When Ca3CoO in Pm-3m, #221 (magnetic ordering: 120° spiral) is calculated with r2SCAN, the largest atomic spin magnetic moment is 1.922 μB.

We ran LAK on Nb3B4 in Immm, #71 (-1% (100) biaxial strain) and found that its density of states within about 0.2 eV of the Fermi energy is 0.261 states/eV per atom.

We ran WC on HoTlSe2 in R-3m, #166 and found that its magnetic moment per atom is 0.97 Bohr magnetons per atom.

We ran vdW-DF-cx on CoSnCl6 in R-3 (remark: doubtful: it includes the strain energy of another functional's geometry) and found that its heat of formation is -0.88 eV/atom.

We ran PBEsol on GdScSi in I4/mmm, #139 (+4.5% (001) biaxial strain, out-of-plane dimension fixed) and found that its average distance from each atom to its closest neighbor is 2.963 angstrom, its minimum first-shell coordination distance d_min of Gd is 3.073 angstrom and its largest Gd–ligand distance in the first coordination shell is 3.181 angstrom.

When GeSi8C3 in P3m1, #156 is calculated with LDA (remark: doubtful: it includes the strain energy of another functional's geometry), the heat of formation is 0.35 eV/atom.

When CaWSe4 in P2/c is calculated with PET-MAD-S 1.6 (machine-learned potential), the incompressibility is 47 GPa.

We ran rVV10 on C6H6GaIO2 in P-1, #2 (remark: doubtful) and found that its hole effective mass m_h* harmonically averaged over directions is 3.146 m_0.